Simulation summary

GeO₈Zr₃ (space group I4̄2m); r2SCAN, from the elastic constants; vL (polycrystal): 7.14 km s⁻¹; vt (polycrystal): 3.28 km s⁻¹; Debye characteristic temperature from elastic data: 476 K